Simulation summary

Within ωB97M-V//ωB97X-D3(BJ), gaseous RhF2 (name: rhodium difluoride) is found to have a Rh 4d character of the orbital vacated on vertical ionization of 53 %, a Rh 5s character of the orbital vacated on vertical ionization of 23 %, a F 2p character of the orbital vacated on vertical ionization of 20 %, a fraction of the vertically ionized orbital outside the occupied free-atom shells of 4 % and a hole-orbital RMS radius (vertical ionisation) of 1.3 Å.